First-principles data

| crystal | case | method | remark | ΔE_diss(0 K) [eV] |
|---|---|---|---|---|
| gas-phase dissociation nPrNH2⁺ → NH2CH2CH2 + CH3⁺ | parent molecule: propylamine | ωB97M-V//ωB97X-D3(BJ) | not checked against measurements | 4.90 |